Relaxed structures from a DFT study of Se on S's site in free-standing monolayer GeS (puckered)

They can include metastable forms and reference structures, such as a clean host or a free molecule. Learned potentials proposed many of the starting structures, and made any amorphous part.

A slab (Ge50S49Se, charge -2), relaxed in r2SCAN+rVV10:
100
Lattice="17.6653 0 0 0 23.0312 0 0 0 19" pbc="T T F"
S 15.901 3.553 7.758
Ge 0.155 4.773 8.13
Ge 13.985 4.787 8.114
Ge 3.487 4.424 8.331
Ge 10.642 4.436 8.316
Ge 7.062 4.474 8.338
Ge 7.067 9.241 8.406
Ge 0.014 9.272 8.37
Ge 3.552 9.273 8.419
Ge 10.58 9.277 8.414
Ge 14.124 9.273 8.368
Ge 14.132 13.871 8.549
Ge 3.481 22.734 8.491
Ge 10.637 22.739 8.459
Ge 7.063 22.826 8.546
S 5.302 7.633 8.647
S 8.833 7.634 8.646
S 1.785 7.682 8.645
S 12.348 7.687 8.637
S 15.902 7.655 8.579
Ge 0.005 13.875 8.553
Ge 3.529 13.869 8.57
Ge 7.066 13.87 8.594
Ge 10.604 13.86 8.562
Ge 14.134 18.448 8.64
Ge 14.435 0.202 8.711
S 1.698 2.893 8.712
S 5.304 2.877 8.685
S 8.829 2.882 8.672
S 12.435 2.907 8.67
Ge 7.066 18.303 8.651
Ge 10.575 18.426 8.662
Ge 3.556 18.451 8.684
Ge 17.66 18.469 8.658
Ge 17.288 0.264 8.782
S 1.763 12.243 8.795
S 5.29 12.247 8.808
S 8.84 12.242 8.803
S 12.374 12.238 8.787
S 15.902 12.256 8.782
S 1.865 21.096 8.821
S 12.271 21.115 8.787
S 5.305 16.711 8.935
S 8.83 16.707 8.933
S 1.761 16.841 8.914
S 12.368 16.818 8.899
S 15.902 16.81 8.915
S 5.337 21.241 8.939
S 8.795 21.238 8.916
S 15.889 21.353 8.936
Ge 15.835 2.028 10.364
S 14.164 5.302 10.495
S 17.631 5.294 10.506
S 3.521 5.284 10.589
S 7.068 5.265 10.609
S 10.619 5.276 10.58
S 3.551 0.63 10.746
S 10.594 0.629 10.711
S 3.535 9.886 10.738
S 7.067 9.889 10.724
S 10.599 9.887 10.733
S 14.144 9.881 10.694
S 17.657 9.882 10.696
S 7.078 0.633 10.792
Ge 1.73 6.852 10.915
Ge 5.292 6.857 10.919
Ge 8.848 6.851 10.917
Ge 12.402 6.856 10.906
Ge 15.898 6.886 10.873
S 7.069 14.401 10.917
S -0.002 14.486 10.863
S 3.507 14.468 10.886
S 10.627 14.455 10.878
S 14.136 14.481 10.859
S 14.118 19.077 10.934
S 14.008 0.557 11.008
Ge 5.295 2.22 10.999
Ge 8.858 2.227 10.984
Ge 12.338 2.256 11.012
Ge 15.9 11.48 11.049
S 3.591 18.951 11.004
S 7.074 18.968 10.963
S 10.556 18.965 10.978
S 17.661 19.096 10.958
Ge 1.854 2.304 11.063
Ge 1.757 11.475 11.061
Ge 5.301 11.486 11.077
Ge 8.833 11.487 11.073
Ge 12.378 11.475 11.055
Ge 1.831 20.7 11.099
Ge 12.305 20.698 11.07
Se 0.065 0.532 11.238
Ge 8.832 16.04 11.207
Ge 1.76 16.107 11.184
Ge 5.308 16.05 11.207
Ge 12.371 16.096 11.174
Ge 15.898 16.105 11.176
Ge 5.321 20.587 11.242
Ge 8.821 20.595 11.221
Ge 15.883 20.713 11.214

A slab (Ge50S49Se, charge -2), relaxed in r2SCAN+rVV10:
100
Lattice="17.6653 0 0 0 23.0312 0 0 0 19" pbc="T T F"
S 15.766 3.292 7.873
Ge 13.982 4.83 7.886
Ge 0.074 4.597 8.033
Ge 10.508 4.594 7.983
Ge 6.948 4.512 8.067
Ge 0.016 9.216 8.127
Ge 6.994 9.236 8.135
Ge 14.137 9.232 8.093
Ge 10.554 9.275 8.126
Ge 10.595 22.896 8.062
Ge 14.162 22.927 8.102
S 12.321 3.068 8.219
Ge 3.365 4.36 8.188
Ge 3.506 9.228 8.158
Ge 10.628 13.743 8.176
Ge 7.093 13.845 8.239
Ge 14.165 13.791 8.211
Ge 7.132 18.215 8.196
Ge 10.629 18.278 8.198
Ge 14.145 18.366 8.242
Ge 3.487 22.622 8.203
Ge 7.042 22.82 8.188
S 8.764 2.961 8.325
S 15.905 7.607 8.346
Ge 0.014 13.867 8.256
Ge 3.523 13.924 8.277
S 5.24 2.86 8.429
S 1.763 7.609 8.422
S 5.248 7.601 8.416
S 8.776 7.649 8.371
S 12.328 7.669 8.352
S 8.853 12.145 8.435
S 12.414 12.146 8.446
Ge 3.568 18.541 8.415
Ge 17.651 18.552 8.405
S 12.328 21.294 8.378
S 15.939 12.204 8.486
S 1.775 12.263 8.528
S 5.267 12.277 8.492
S 5.403 16.628 8.475
S 8.922 16.631 8.52
S 12.409 16.703 8.501
S 8.862 21.292 8.46
S 1.619 2.792 8.632
S 15.925 16.818 8.601
S 1.743 16.922 8.59
S 1.967 20.898 8.624
S 5.392 21.175 8.605
S 15.883 21.393 8.574
Ge 17.427 0.283 8.664
Ge 16.081 2.07 10.006
S 10.636 0.718 10.305
S 14.094 0.768 10.287
S 10.553 5.307 10.286
S 14.093 5.302 10.253
S 7.135 0.614 10.441
S 3.478 5.237 10.428
S 7.017 5.261 10.35
S 17.594 5.266 10.353
S 14.152 9.848 10.412
S 0.003 9.869 10.441
S 7.032 9.916 10.436
S 10.592 9.866 10.438
S 3.646 0.496 10.466
Ge 12.385 2.377 10.537
S 3.523 9.905 10.459
S 7.138 14.36 10.541
S 10.667 14.354 10.488
S 14.159 14.425 10.518
S 7.218 18.916 10.504
S 10.646 19.01 10.48
S 14.081 19.056 10.512
Ge 8.855 2.266 10.627
Ge 8.782 6.877 10.642
Ge 12.341 6.885 10.627
Ge 15.859 6.874 10.643
S 0.012 14.521 10.55
S 3.534 14.582 10.573
Ge 5.319 2.149 10.719
Ge 1.701 6.832 10.705
Ge 5.243 6.841 10.694
Ge 12.382 11.447 10.736
Ge 8.827 11.507 10.728
S 3.772 18.707 10.734
S 17.605 19.172 10.728
Ge 12.349 20.688 10.689
Ge 1.754 11.491 10.787
Ge 5.28 11.533 10.765
Ge 15.904 11.46 10.761
Ge 8.889 15.949 10.819
Ge 12.382 16.01 10.792
Ge 5.374 16.174 10.777
Ge 8.883 20.591 10.757
Ge 15.887 16.086 10.859
Ge 1.766 16.197 10.855
Ge 5.393 20.419 10.916
Ge 1.815 20.773 10.931
Ge 15.801 20.751 10.858
Ge 1.851 1.97 10.983
Se 0.27 0.013 11.127

A slab (Ge50S49Se, charge -2), relaxed in r2SCAN+rVV10:
100
Lattice="17.6653 0 0 0 23.0312 0 0 0 19" pbc="T T F"
Ge 7.066 13.759 7.943
Ge 10.606 13.774 7.937
Ge 10.62 18.313 7.866
Ge 14.131 18.329 7.906
Ge 7.069 18.393 7.927
Ge 0.002 13.769 7.98
Ge 3.527 13.768 7.975
Ge 14.142 13.78 7.959
Ge 0 18.426 8.002
Ge 3.535 18.444 8.018
Ge 10.613 22.896 8.001
Ge 10.615 9.11 8.101
Ge 14.129 9.103 8.12
Ge 3.524 9.16 8.104
Ge 7.1 9.161 8.089
Ge 17.626 9.156 8.121
S 12.376 16.65 8.128
S 8.816 16.725 8.15
Ge 14.137 22.922 8.064
Ge 7.116 22.953 8.139
Ge 3.52 4.561 8.243
S 15.932 16.743 8.201
S 5.29 16.78 8.218
S 8.89 21.234 8.157
S 12.384 21.291 8.24
Ge 7.025 4.5 8.326
Ge 10.543 4.487 8.262
Ge 14.198 4.476 8.298
S 1.768 12.156 8.304
S 5.291 12.156 8.284
S 8.834 12.155 8.261
S 12.375 12.165 8.267
S 15.906 12.16 8.294
S 1.771 16.8 8.259
S 15.869 21.274 8.257
S 5.288 21.363 8.335
Ge 17.644 22.977 8.285
Ge 3.548 0.037 8.354
Ge 0.041 4.468 8.406
S 5.317 7.593 8.445
S 1.794 21.376 8.388
S 12.363 2.931 8.52
S 8.835 7.541 8.466
S 12.368 7.508 8.48
S 15.9 7.529 8.502
S 1.74 7.585 8.469
S 8.78 2.902 8.602
S 15.941 2.88 8.704
S 1.861 2.98 8.836
S 5.221 2.999 8.76
S 7.066 14.486 10.216
S 10.594 14.487 10.212
S 14.141 14.492 10.235
S 10.61 18.934 10.15
S 14.118 18.93 10.186
S 7.098 19.026 10.212
S 10.61 0.463 10.324
S 0.009 14.491 10.255
S 3.539 14.498 10.252
S 3.559 19.031 10.313
S 17.652 19.051 10.297
S 7.161 0.286 10.413
S 14.058 0.478 10.396
S 3.536 9.93 10.377
S 7.08 9.943 10.359
S 10.606 9.934 10.355
S 14.125 9.931 10.372
S 17.654 9.94 10.39
Ge 12.365 16.118 10.449
S 10.584 5.253 10.543
S 3.54 5.459 10.515
Ge 1.772 16.116 10.54
Ge 5.311 16.119 10.507
Ge 8.832 16.113 10.461
Ge 15.905 16.116 10.505
Ge 12.367 20.511 10.517
Ge 8.862 20.649 10.467
S 0.011 5.331 10.648
S 7.057 5.331 10.587
S 14.129 5.258 10.572
Ge 1.767 11.546 10.621
Ge 5.306 11.548 10.602
Ge 8.845 11.557 10.581
Ge 12.365 11.552 10.586
Ge 15.886 11.552 10.611
Ge 5.337 20.676 10.61
Ge 15.883 20.675 10.562
S 3.584 0.342 10.692
Se 17.6 0.273 10.721
Ge 1.782 20.672 10.655
Ge 8.739 1.921 10.832
Ge 12.315 2.048 10.754
Ge 8.844 6.898 10.794
Ge 12.352 6.852 10.798
Ge 15.878 6.897 10.831
Ge 1.754 7.009 10.804
Ge 5.328 7.011 10.779
Ge 15.849 1.989 10.957
Ge 2.317 2.411 11.134
Ge 4.892 2.395 11.065

A slab (Ge50S49Se, charge -2), relaxed in HSE06:
100
Lattice="17.7165 0 0 0 23.2662 0 0 0 19" pbc="T T F"
S 15.805 3.32 7.889
Ge 14.018 4.864 7.901
Ge 10.527 4.625 7.996
Ge 6.951 4.528 8.081
Ge 0.073 4.606 8.061
Ge 0.012 9.298 8.139
Ge 7.01 9.321 8.149
Ge 14.17 9.318 8.11
Ge 10.578 9.358 8.142
Ge 10.619 23.087 8.071
Ge 14.2 23.134 8.107
S 12.35 3.107 8.231
Ge 3.353 4.353 8.206
Ge 3.508 9.305 8.167
Ge 10.664 13.863 8.194
Ge 14.205 13.909 8.227
Ge 7.161 18.348 8.208
Ge 10.662 18.42 8.213
Ge 3.514 22.787 8.219
Ge 7.063 22.997 8.206
S 8.78 2.99 8.338
Ge 0.011 13.994 8.271
Ge 7.117 13.982 8.261
Ge 3.532 14.06 8.291
Ge 14.18 18.527 8.263
S 1.759 7.686 8.435
S 5.259 7.685 8.428
S 8.796 7.733 8.388
S 15.942 7.693 8.359
S 12.358 7.75 8.363
S 8.881 12.268 8.442
Ge 3.578 18.728 8.445
Ge 17.694 18.739 8.432
S 12.357 21.496 8.392
S 5.245 2.872 8.457
S 12.453 12.26 8.459
S 15.986 12.324 8.5
S 1.778 12.395 8.54
S 5.28 12.413 8.502
S 5.431 16.764 8.476
S 8.959 16.765 8.536
S 12.45 16.852 8.522
S 8.889 21.481 8.487
Ge 17.478 0.237 8.643
S 15.97 16.99 8.623
S 1.742 17.111 8.603
S 1.992 21.054 8.632
S 5.418 21.345 8.64
S 15.915 21.59 8.575
S 1.604 2.792 8.681
Ge 16.142 2.037 9.992
S 10.665 0.721 10.299
S 14.129 0.762 10.282
S 10.573 5.362 10.29
S 14.12 5.369 10.26
S 7.159 0.602 10.443
S 3.476 5.288 10.425
S 7.026 5.314 10.351
S 17.632 5.329 10.364
S 14.191 9.946 10.423
S 0.002 9.971 10.445
S 7.048 10.026 10.44
S 10.62 9.968 10.448
S 3.659 0.458 10.473
Ge 12.419 2.376 10.535
S 3.529 10.012 10.458
S 10.706 14.48 10.504
S 14.206 14.559 10.527
S 7.248 19.062 10.515
S 10.679 19.176 10.486
S 14.114 19.245 10.524
Ge 8.877 2.262 10.63
Ge 8.796 6.929 10.648
Ge 12.362 6.948 10.63
Ge 15.893 6.94 10.646
S 7.167 14.489 10.562
S 0.014 14.673 10.556
S 3.54 14.739 10.579
Ge 5.329 2.118 10.735
Ge 1.698 6.887 10.711
Ge 5.246 6.89 10.695
Ge 12.417 11.549 10.742
Ge 8.852 11.616 10.728
S 17.641 19.373 10.747
Ge 12.372 20.867 10.695
Ge 1.756 11.596 10.79
Ge 5.291 11.642 10.765
Ge 15.949 11.56 10.767
Ge 8.923 16.077 10.831
Ge 12.422 16.14 10.806
Ge 5.397 16.322 10.774
S 3.797 18.861 10.761
Ge 8.908 20.745 10.774
Ge 15.932 16.228 10.869
Ge 1.772 16.356 10.858
Ge 5.423 20.564 10.946
Ge 1.809 20.969 10.942
Ge 15.832 20.952 10.861
Ge 1.855 1.923 11.01
Se 0.279 23.227 11.111

A slab (Ge50S49Se, charge +2), relaxed in HSE06:
100
Lattice="17.7165 0 0 0 23.2662 0 0 0 19" pbc="T T F"
Ge 3.6 22.744 7.832
S 1.678 3.426 8.052
Ge 7.066 23.144 8.119
S 5.299 3.27 8.242
Ge 7.183 4.811 8.186
Ge 3.638 5.018 8.2
Ge 10.609 0.046 8.257
Ge 10.626 4.677 8.273
Ge 14.092 4.66 8.331
Ge 17.447 4.952 8.293
Ge 14.152 0.265 8.38
Ge 3.525 9.31 8.429
Ge 7.09 9.286 8.435
Ge 7.123 18.465 8.403
Ge 10.671 18.529 8.409
Ge 14.22 18.464 8.392
S 8.841 3.076 8.469
Ge 10.62 9.286 8.477
Ge 14.123 9.309 8.504
Ge 17.659 9.328 8.48
Ge 3.541 13.85 8.524
Ge 14.161 13.845 8.548
Ge 17.701 13.84 8.545
Ge 7.105 13.856 8.512
Ge 10.639 13.855 8.528
Ge 0.002 18.404 8.456
Ge 3.56 18.391 8.457
S 5.377 21.408 8.535
S 12.366 3.015 8.6
S 15.945 3.081 8.62
S 8.872 21.648 8.576
S 12.489 21.803 8.614
S 16.067 21.843 8.605
S 1.729 7.691 8.679
S 5.289 7.655 8.674
S 8.847 7.66 8.714
S 12.38 7.655 8.743
S 1.808 21.299 8.684
S 15.9 7.689 8.764
S 1.764 12.244 8.849
S 5.322 12.258 8.832
S 8.869 12.251 8.845
S 1.767 16.834 8.826
S 5.353 16.854 8.789
S 8.916 16.93 8.819
S 12.438 16.949 8.839
S 15.943 16.858 8.842
Ge 0.261 22.941 8.783
S 12.394 12.244 8.869
S 15.928 12.24 8.869
Ge 1.542 1.689 9.362
S 3.477 0.758 9.932
S 6.932 0.808 10.342
Ge 5.229 2.507 10.484
S 3.503 5.292 10.54
S 10.54 0.75 10.555
S 7.046 5.265 10.55
S 10.586 5.273 10.61
S 17.698 5.321 10.615
S 14.234 19.461 10.631
S 14.162 0.854 10.691
S 14.135 5.281 10.653
S 7.131 19.319 10.677
S 10.685 19.452 10.651
Ge 8.749 2.37 10.768
S 3.539 9.89 10.758
S 7.071 9.885 10.761
S 10.611 9.894 10.806
S 14.146 9.906 10.831
S 17.703 9.902 10.808
S 3.561 14.566 10.832
S 7.121 14.589 10.813
S 10.649 14.606 10.829
S 3.615 19.151 10.762
S -0.001 19.259 10.762
Ge 12.27 2.389 10.926
Ge 1.761 6.947 10.947
S 14.163 14.572 10.855
S 17.711 14.551 10.856
Ge 5.336 20.857 10.92
Ge 8.865 21.002 10.914
Ge 12.44 21.078 10.922
Ge 15.798 2.61 10.958
Ge 5.3 6.886 10.952
Ge 8.817 6.874 10.984
Ge 12.338 6.888 11.013
Ge 15.897 6.912 11.037
Ge 16.024 20.933 11
Se 0.134 0.898 11.11
Ge 1.775 11.5 11.139
Ge 5.312 11.497 11.118
Ge 8.839 11.495 11.136
Ge 5.343 16.174 11.119
Ge 8.881 16.208 11.133
Ge 1.868 20.709 11.096
Ge 12.371 11.511 11.168
Ge 15.926 11.509 11.166
Ge 1.778 16.141 11.154
Ge 12.416 16.199 11.157
Ge 15.942 16.154 11.167

A slab (Ge50S49Se, charge +2), relaxed in HSE06:
100
Lattice="17.7165 0 0 0 23.2662 0 0 0 19" pbc="T T F"
S 15.956 21.722 7.944
Ge 13.993 0.109 7.982
Ge 10.499 23.246 8.03
Ge 3.6 0.085 8.093
Ge 3.57 4.716 8.14
Ge 0.055 18.419 8.091
Ge 7.063 23.228 8.064
Ge 17.563 4.595 8.184
Ge 7.116 4.734 8.156
Ge 10.604 4.707 8.17
Ge 3.598 18.461 8.172
Ge 7.122 18.499 8.214
S 1.741 3.075 8.263
S 5.337 3.101 8.349
Ge 14.213 4.518 8.258
Ge 10.644 9.254 8.349
Ge 10.674 18.598 8.295
Ge 14.232 18.574 8.278
S 12.344 21.675 8.333
Ge 0.08 0.028 8.433
S 12.347 3.022 8.412
S 8.842 3.082 8.415
Ge 3.514 9.173 8.36
Ge 7.038 9.197 8.379
Ge 17.705 9.201 8.368
Ge 14.16 9.251 8.352
Ge 0.003 13.814 8.359
Ge 3.549 13.836 8.365
Ge 10.649 13.842 8.386
Ge 14.186 13.831 8.388
Ge 7.109 13.853 8.376
S 8.808 21.597 8.409
S 1.842 21.695 8.392
S 5.276 21.684 8.469
S 15.954 2.805 8.586
S 1.748 7.548 8.648
S 8.85 7.64 8.614
S 12.405 7.614 8.615
S 15.913 7.617 8.627
S 1.785 16.894 8.588
S 5.358 16.88 8.575
S 8.932 16.97 8.648
S 15.956 16.974 8.648
S 5.262 7.522 8.669
S 1.775 12.233 8.707
S 8.876 12.243 8.729
S 12.414 12.245 8.732
S 15.948 12.225 8.713
S 5.328 12.258 8.722
S 12.496 17.069 8.769
Ge 16.138 21.006 10.053
S 13.965 0.62 10.335
S 10.531 0.677 10.344
S 7.066 0.724 10.351
S 3.507 0.954 10.388
S 3.585 19.276 10.437
S 0.049 19.489 10.367
S 17.644 5.212 10.508
S 7.096 5.271 10.528
S 10.617 5.271 10.513
S 7.094 19.336 10.485
S 10.681 19.469 10.538
Ge 1.972 2.766 10.564
S 3.44 5.038 10.556
S 14.153 5.201 10.558
S 14.352 19.775 10.597
Ge 8.811 2.32 10.703
Ge 12.25 2.292 10.691
Ge 5.417 2.422 10.663
S 0 9.871 10.678
S 3.535 9.877 10.658
S 7.069 9.87 10.684
S 10.634 9.884 10.674
S 14.169 9.89 10.678
S 0.012 14.602 10.653
S 3.553 14.632 10.652
S 7.121 14.645 10.656
S 10.669 14.648 10.673
S 14.211 14.61 10.687
Ge 1.95 21.005 10.694
Ge 12.319 21.25 10.7
Ge 15.775 2.037 10.846
Ge 5.324 20.914 10.776
Ge 8.816 21 10.756
Ge 1.709 6.768 10.91
Ge 5.29 6.767 10.923
Ge 12.397 6.847 10.892
Ge 15.891 6.839 10.897
Ge 8.872 6.894 10.899
Ge 1.781 16.211 10.93
Ge 5.339 16.249 10.912
Ge 1.769 11.483 11.003
Ge 5.301 11.489 11.009
Ge 8.857 11.48 11.018
Ge 12.403 11.493 11.028
Ge 15.948 11.482 11.014
Ge 15.981 16.196 10.978
Ge 8.889 16.259 10.962
Se 17.15 22.98 10.981
Ge 12.449 16.201 11.056

A slab (Ge50S49Se, charge +1, net moment 1 μB), relaxed in HSE06:
100
Lattice="17.7165 0 0 0 23.2662 0 0 0 19" pbc="T T F"
Ge 3.537 9.233 8.146
Ge 7.085 9.243 8.136
Ge 10.632 9.243 8.136
Ge 14.18 9.234 8.145
Ge 0 13.893 8.138
Ge 3.54 13.893 8.134
Ge 7.085 13.892 8.129
Ge 10.632 13.892 8.129
Ge 14.177 13.893 8.135
Ge 7.087 18.545 8.148
Ge 10.631 18.545 8.15
Ge 0 4.571 8.22
Ge 3.54 4.58 8.189
Ge 7.087 4.592 8.17
Ge 10.631 4.592 8.17
Ge 14.178 4.58 8.188
Ge 0.001 9.229 8.15
Ge 3.545 18.548 8.158
Ge -0.001 18.557 8.169
Ge 14.172 18.55 8.162
Ge -0.001 23.196 8.248
Ge 3.547 23.211 8.207
Ge 7.09 23.196 8.174
Ge 10.629 23.198 8.178
Ge 14.17 23.211 8.213
S 8.858 12.295 8.45
S 5.321 2.994 8.511
S 8.859 2.997 8.499
S 12.397 2.995 8.513
S 1.769 7.633 8.489
S 5.315 7.644 8.472
S 8.858 7.649 8.468
S 12.402 7.645 8.471
S 15.947 7.634 8.488
S 1.77 12.294 8.46
S 5.312 12.295 8.453
S 12.405 12.295 8.454
S 15.946 12.295 8.46
S 5.315 16.945 8.462
S 8.859 16.945 8.461
S 12.402 16.946 8.465
S 1.769 16.955 8.475
S 15.947 16.955 8.476
S 1.78 21.603 8.524
S 5.315 21.605 8.504
S 8.86 21.595 8.49
S 12.403 21.605 8.51
S 15.935 21.601 8.527
S 1.777 2.981 8.56
S 15.941 2.981 8.561
S 0 9.975 10.441
S 3.544 9.975 10.437
S 7.087 9.979 10.429
S 10.63 9.979 10.43
S 14.173 9.975 10.436
S 0 14.618 10.435
S 3.544 14.617 10.431
S 7.087 14.614 10.426
S 10.629 14.614 10.427
S 14.173 14.618 10.432
S 7.09 19.256 10.449
S 3.581 0.67 10.506
S 7.101 0.657 10.47
S 10.615 0.658 10.474
S 14.137 0.67 10.512
S -0.001 5.33 10.501
S 3.552 5.34 10.474
S 7.091 5.339 10.46
S 10.627 5.338 10.46
S 14.165 5.341 10.473
S 0.001 19.264 10.474
S 3.555 19.251 10.46
S 10.626 19.255 10.452
S 14.163 19.251 10.464
Se 0 0.617 10.692
Ge 8.858 11.577 10.748
Ge 5.348 2.261 10.808
Ge 8.858 2.262 10.794
Ge 12.369 2.261 10.809
Ge 1.777 6.933 10.793
Ge 5.324 6.941 10.775
Ge 8.859 6.939 10.77
Ge 12.393 6.941 10.774
Ge 15.939 6.935 10.791
Ge 1.772 11.573 10.758
Ge 5.315 11.575 10.751
Ge 12.402 11.575 10.752
Ge 15.945 11.573 10.758
Ge 1.773 16.212 10.766
Ge 5.317 16.212 10.756
Ge 8.858 16.21 10.755
Ge 12.399 16.212 10.758
Ge 15.944 16.212 10.767
Ge 1.785 20.845 10.809
Ge 12.394 20.849 10.798
Ge 15.935 20.846 10.812
Ge 5.322 20.851 10.792
Ge 8.858 20.854 10.782
Ge 1.868 2.32 10.871
Ge 15.85 2.32 10.871

A slab (Ge50S49Se, charge +1, net moment 1 μB), relaxed in HSE06:
100
Lattice="17.7165 0 0 0 23.2662 0 0 0 19" pbc="T T F"
Ge 0.06 0.029 8.08
Ge 3.6 0.023 8.127
Ge 10.56 0.007 8.104
Ge 14.079 0.064 8.067
Ge 0 18.54 8.149
Ge 7.083 23.257 8.133
Ge 3.544 18.564 8.189
Ge 7.086 18.555 8.191
Ge 10.632 18.575 8.199
Ge 14.17 18.554 8.168
S 15.925 21.695 8.207
Ge 3.512 4.63 8.285
Ge 14.167 4.629 8.267
Ge 17.706 4.611 8.305
Ge 7.07 4.675 8.252
Ge 10.619 4.66 8.253
Ge 17.709 9.245 8.319
Ge 3.525 9.25 8.317
Ge 7.071 9.258 8.309
Ge 10.621 9.261 8.307
Ge 14.17 9.25 8.313
Ge 3.527 13.912 8.305
Ge 7.08 13.927 8.304
Ge 10.634 13.915 8.305
Ge 14.172 13.892 8.304
Ge 17.708 13.89 8.304
S 1.808 21.66 8.343
S 5.322 21.643 8.439
S 8.836 21.633 8.432
S 12.363 21.671 8.364
S 5.305 3.044 8.52
S 12.388 3.022 8.519
S 8.842 3.053 8.504
S 1.749 2.983 8.585
S 15.928 2.991 8.567
S 1.759 7.636 8.632
S 5.299 7.645 8.619
S 12.392 7.649 8.611
S 15.938 7.638 8.624
S 8.848 7.654 8.611
S 1.762 12.304 8.634
S 5.305 12.327 8.635
S 8.856 12.328 8.633
S 12.4 12.306 8.632
S 15.939 12.295 8.629
S 1.745 16.99 8.583
S 5.301 16.963 8.55
S 8.872 16.971 8.555
S 12.426 16.997 8.595
S 15.942 16.999 8.575
S 14.127 0.6 10.399
S 7.088 0.683 10.443
S 10.592 0.666 10.422
S 17.704 19.484 10.448
Ge 15.957 20.974 10.385
S 3.574 0.659 10.458
S 7.085 19.332 10.468
S 3.529 19.37 10.458
S 10.647 19.384 10.466
S 14.194 19.487 10.466
Se 17.668 0.499 10.558
S 3.53 5.295 10.594
S 7.077 5.31 10.572
S 10.62 5.303 10.568
S 14.157 5.298 10.572
S 17.7 5.288 10.603
S 3.536 9.974 10.615
S 7.077 9.98 10.607
S 10.62 9.974 10.608
S 14.165 9.963 10.614
S 17.708 9.964 10.619
S 3.528 14.68 10.595
S 7.084 14.693 10.592
S 10.638 14.679 10.596
S 14.179 14.656 10.599
S 17.704 14.655 10.598
Ge 8.837 20.962 10.749
Ge 1.838 21.06 10.657
Ge 12.341 21.076 10.689
Ge 12.363 2.235 10.786
Ge 5.334 2.284 10.799
Ge 8.842 2.293 10.782
Ge 15.829 2.252 10.835
Ge 5.332 20.957 10.752
Ge 1.834 2.255 10.862
Ge 1.758 6.901 10.922
Ge 5.304 6.911 10.91
Ge 8.85 6.914 10.902
Ge 12.388 6.91 10.9
Ge 15.928 6.902 10.913
Ge 1.762 11.57 10.933
Ge 5.306 11.583 10.929
Ge 8.851 11.582 10.927
Ge 12.395 11.569 10.929
Ge 15.936 11.564 10.931
Ge 15.942 16.249 10.899
Ge 1.755 16.259 10.901
Ge 5.306 16.297 10.868
Ge 8.861 16.298 10.871
Ge 12.41 16.26 10.907

A slab (Ge50S49Se, charge +2), relaxed in HSE06:
100
Lattice="17.7165 0 0 0 23.2662 0 0 0 19" pbc="T T F"
Ge -0.001 9.227 8.136
Ge 3.536 9.231 8.131
Ge 7.083 9.239 8.122
Ge 10.63 9.239 8.122
Ge 14.178 9.231 8.131
Ge -0.001 13.897 8.116
Ge 3.539 13.897 8.112
Ge 7.084 13.897 8.107
Ge 10.63 13.897 8.106
Ge 14.175 13.897 8.112
Ge 7.085 18.55 8.125
Ge 10.629 18.55 8.125
Ge -0.001 18.56 8.144
Ge 3.544 18.553 8.135
Ge 14.17 18.553 8.135
Ge -0.001 4.579 8.225
Ge 3.536 4.586 8.192
Ge 7.085 4.6 8.174
Ge 10.629 4.6 8.174
Ge 14.177 4.587 8.192
Ge 3.545 23.222 8.195
Ge 7.087 23.208 8.163
Ge 10.627 23.208 8.164
Ge 14.169 23.221 8.195
Ge 17.714 23.204 8.228
S 5.311 12.308 8.449
S 8.857 12.309 8.446
S 12.403 12.308 8.449
S 5.318 3.011 8.532
S 8.857 3.014 8.518
S 12.395 3.012 8.532
S 1.768 7.642 8.5
S 15.946 7.642 8.5
S 5.313 7.652 8.484
S 8.857 7.657 8.48
S 12.401 7.652 8.484
S 1.769 12.308 8.456
S 15.945 12.308 8.455
S 1.768 16.967 8.47
S 5.314 16.959 8.46
S 8.857 16.959 8.457
S 12.4 16.959 8.459
S 15.946 16.967 8.469
S 1.778 21.62 8.523
S 5.313 21.623 8.504
S 8.857 21.614 8.488
S 12.401 21.623 8.506
S 15.935 21.62 8.525
S 1.774 2.997 8.582
S 15.94 2.998 8.582
S -0.001 9.991 10.425
S 3.542 9.991 10.421
S 7.085 9.995 10.414
S 10.629 9.995 10.414
S 14.172 9.992 10.421
S -0.001 14.631 10.415
S 3.542 14.63 10.411
S 7.086 14.627 10.405
S 10.628 14.628 10.405
S 14.172 14.631 10.411
S 3.552 19.267 10.439
S 7.088 19.271 10.429
S 10.625 19.271 10.429
S 14.162 19.265 10.44
S 3.579 0.678 10.501
S 7.1 0.665 10.465
S 10.614 0.666 10.466
S 14.135 0.679 10.501
S -0.001 5.347 10.508
S 3.55 5.357 10.479
S 7.089 5.354 10.466
S 10.625 5.355 10.466
S 14.164 5.357 10.479
S 0 19.278 10.451
Se 17.714 0.622 10.676
Ge 8.857 11.584 10.747
Ge 5.347 2.259 10.828
Ge 8.857 2.26 10.813
Ge 12.367 2.259 10.828
Ge 1.776 6.943 10.809
Ge 5.322 6.949 10.792
Ge 8.857 6.947 10.787
Ge 12.391 6.949 10.792
Ge 15.938 6.944 10.809
Ge 1.771 11.581 10.757
Ge 5.314 11.583 10.751
Ge 12.4 11.583 10.75
Ge 15.943 11.581 10.756
Ge 1.771 16.216 10.764
Ge 5.316 16.216 10.756
Ge 8.857 16.215 10.753
Ge 12.398 16.217 10.755
Ge 15.942 16.217 10.764
Ge 15.932 20.848 10.81
Ge 1.782 20.851 10.808
Ge 5.321 20.857 10.793
Ge 8.857 20.86 10.78
Ge 12.392 20.856 10.794
Ge 1.865 2.316 10.894
Ge 15.848 2.317 10.893
